Calculated properties

Hf2N2S in P63/mmc, F_S center, 1 out of 6
functional: SevenNet-l3i5 (machine-learned potential)
ΔE_sub: -1.38 eV

C in R-3m, B_C center (site 2 of 2), 1 out of 64
functional: LDA
remark: doubtful: it includes the strain energy of another functional's geometry
ΔE_sub: 1.20 eV

Ba2TiNbO6 in P4/mmm, Mg substituting for Ti, 1 in 4
functional: PET-OMAD-S (machine-learned potential)
ΔE_sub: 0.79 eV

PbCdSSe in P3m1, Bi_Cd center, 1 out of 9
functional: rev-vdW-DF2
remark: doubtful
ΔE_sub: 0.76 eV